First-principles data

HSE06 hybrid DFT gives neutral V_Cr in Mo2CrIr5 in Amm2 (32-atom supercell) a density of states within about 0.4 eV of the Fermi level of 0.505 states/eV per atom.

DFT (PBEsol) gives MnFe2Co3 in Cmmm (remark: without LO-TO splitting) a top optical phonon of 314 cm⁻¹.